Computed values

* monoclinic TaNb$_{2}$Mo$_{8}$ (C2/m): GGA-PBEsol density of states within about 0.4 eV of the Fermi level 0.524 states/eV per atom